Computed values

Formula & Case & Method & Remark & log10 A (s⁻¹), reaction from the adsorbed state, 250 °C & log10 k_fwd (k_fwd in s⁻¹, adsorbed reactant) at 250 °C \\
\hline
amorphous SiO2 with 4.1×10¹⁴ OH/cm² & reaction [C4H12NSi]* + Mo(CO)6 → [C4H12NSi]Mo(CO)5* + CO at a full inhibitor layer of bis(dimethylamino)dimethylsilane (bound by SiMe2(NMe2)2 + H* → SiC4H12N* + C2H7N; 2.1 per nm²), cell footprint 1.45 nm², gas pressure set to 10 Pa & transition-state theory on r2SCAN+rVV10 & not checked against measurements; one patch of a glass that a learned potential made; the slab has a lower form; with estimated vibrations & 12.5 & -2.8 \\